Simulation summary

r2SCAN meta-GGA predicts that Hf2BN (space group Cmcm) has a bulk modulus K of 231 GPa.
r2SCAN meta-GGA predicts that Sr<sub>2</sub>MgAg<sub>3</sub>In<sub>4</sub> (space group P-4m2) has an interband imaginary permittivity ε″ at 0.5 eV of 73, an interband imaginary permittivity ε″ at 0.75 eV of 35, an interband imaginary permittivity ε″ at 1 eV of 20, an interband imaginary permittivity ε″ at 1.25 eV of 16, an interband imaginary permittivity ε″ at 1.5 eV of 19 and an interband imaginary permittivity ε″ at 2 eV of 7.3.
r2SCAN+rVV10 gives GaSe<sub>2</sub> (space group P-1) a pressure coefficient of the band gap dE_g/dP of -35.5 meV/GPa, a computed band gap volume deformation potential of 0.86 eV and a bulk modulus of elasticity of 24.3 GPa.
r2SCAN meta-GGA gives La<sub>2</sub>AuGa<sub>2</sub> (space group C2/m) a mean atomic volume of 25.4 A^3/atom.
HSE06 hybrid DFT predicts that NaCmSe<sub>2</sub> (space group R-3m) has a computed energy band gap of 2.62 eV.
r2SCAN meta-GGA gives Y<sub>3</sub>Rh<sub>7</sub>As<sub>4</sub> (space group C2/m) a (ρλ)_max (worst transport axis) of 31.0 ×10⁻¹⁶ Ω m².
r2SCAN meta-GGA gives Sr<sub>2</sub>Ca<sub>6</sub>IrPt (space group Fm-3m) a spectral position of the reflectivity minimum of 530 nm and a reflectivity at the bottom of the spectral dip of 46 %.
r2SCAN meta-GGA predicts that V<sub>4</sub>GeC<sub>2</sub>As (space group P-6m2) has an interband imaginary permittivity ε″ at 0.5 eV of 50, an interband imaginary permittivity ε″ at 0.75 eV of 45, an interband imaginary permittivity ε″ at 1 eV of 46, an interband imaginary permittivity ε″ at 1.25 eV of 39, an interband imaginary permittivity ε″ at 1.5 eV of 31 and an interband imaginary permittivity ε″ at 2 eV of 16.
r2SCAN meta-GGA gives Ti4Ir2O (space group Fd-3m) a Ti 3d electron count per atom (filled states) of 2.8, a Ti 3d-band center vs. E<sub>F</sub> (occupied states) of -2.38 eV, an Ir 5d electron count per atom (filled states) of 7.9, an Ir 5d-band center vs. E<sub>F</sub> (occupied states) of -3.42 eV, an O 2p electron count per atom (filled states) of 4.9 and an O 2p-band center vs. E<sub>F</sub> (occupied states) of -7.17 eV.
When K(H2SeO3)(HSeO3) (I, Pbcn) is measured, the density is 3.01 g/cm³ (298 K). r2SCAN+rVV10 predicts that K(H<sub>2</sub>SeO<sub>3</sub>)(HSeO<sub>3</sub>) (space group P2<sub>1</sub>/c) has a G of 15.9 GPa, a Young's modulus of 38.7 GPa, a Poisson's ratio (μ) of 0.21, a mass per unit volume of 3.25 g/cm³, a bulk modulus of elasticity of 21.8 GPa and a universal anisotropy of 0.82.
HSE06 hybrid DFT gives BaRu<sub>2</sub>Xe<sub>5</sub>F<sub>22</sub> (space group Fmmm) a computed energy band gap of 3.36 eV.
r2SCAN meta-GGA gives MgIn8Ga2 (space group Cmmm) a Ga 4p electron count per atom (filled states) of 2.0 and a Ga 4p-band center vs. E<sub>F</sub> (occupied states) of -3.75 eV.
r2SCAN meta-GGA predicts that BaCa<sub>2</sub>Si<sub>6</sub> (space group Immm) has a mean atoms-in-molecules (AIM) basin volume for Ba of 30.3 Å^3, a mean atoms-in-molecules (AIM) basin volume for Ca of 13.4 Å^3 and a mean atoms-in-molecules (AIM) basin volume for Si of 25.6 Å^3.
HSE06 hybrid DFT gives Fe<sub>3</sub>B<sub>2</sub> (space group P4/mbm) a computed energy band gap of 0.00 eV.
r2SCAN meta-GGA gives ThSnN (space group P4/nmm) a formation enthalpy of -1.36 eV atom⁻¹.
r2SCAN meta-GGA predicts that Rh3Zn (space group I4/mmm) has a stiffness matrix element C<sub>11</sub> of 322 GPa, a stiffness matrix element C<sub>12</sub> of 194 GPa, a stiffness matrix element C<sub>13</sub> of 190 GPa, a stiffness matrix element C<sub>33</sub> of 326 GPa, a stiffness matrix element C<sub>44</sub> of 136 GPa and a stiffness matrix element C<sub>66</sub> of 127 GPa.
r2SCAN+rVV10 predicts that C<sub>14</sub>H<sub>6</sub>CuN<sub>7</sub> (space group C222<sub>1</sub>) has an electron effective mass m* of 2.80 m₀.
r2SCAN meta-GGA gives LaScGe (space group P4/nmm) an intensity reflection coefficient at 450 nm of 47 %, an intensity reflection coefficient at 550 nm of 48 %, an intensity reflection coefficient at 633 nm of 45 % and an intensity reflection coefficient at 650 nm of 45 %.
r2SCAN meta-GGA predicts that CaMg<sub>6</sub>In<sub>4</sub> (space group P-6m2) has a mean atoms-in-molecules (AIM) basin volume for Ca of 18.6 Å^3, a mean atoms-in-molecules (AIM) basin volume for Mg of 9.0 Å^3 and a mean atoms-in-molecules (AIM) basin volume for In of 50.4 Å^3.
r2SCAN+U predicts that Ba2YCoO5 (space group P21/c) has a G of 40.0 GPa, a Young's modulus of 104 GPa, a Poisson's ratio (μ) of 0.30, a mass per unit volume of 5.59 g/cm³, a bulk modulus of elasticity of 82.3 GPa and a universal anisotropy of 0.83.
r2SCAN+U gives HgMnF<sub>6</sub> (space group R-3) a mean atoms-in-molecules (AIM) basin volume for Hg of 17.8 Å^3, a mean atoms-in-molecules (AIM) basin volume for Mn of 6.2 Å^3 and a mean atoms-in-molecules (AIM) basin volume for F of 13.7 Å^3.
r2SCAN meta-GGA gives Ba<sub>3</sub>LaInW<sub>2</sub>O<sub>12</sub> (space group R3m) a mass per unit volume of 7.77 g/cm³.
r2SCAN meta-GGA predicts that In<sub>5</sub>Ge (space group Cmmm) has an electric field gradient V<sub>zz</sub> at Ge of 1.03 ×10²¹ V/m², an EFG asymmetry parameter η at the Ge site of 0.02, a magnitude of C<sub>Q</sub>(Ge) of 4.90 MHz and a highest Ge NQR frequency of 0.816 MHz.
r2SCAN meta-GGA predicts that BaMg<sub>11</sub>Al (space group C2/m) has a ratio of absorption cross-section to particle volume for a small sphere suspended in water at wavelengths of 400 to 700 nm of 9.7 μm²/μm³ and a ratio of absorption cross-section to particle volume for a small sphere suspended in water at wavelengths of 700 to 1350 nm of 2.3 μm²/μm³.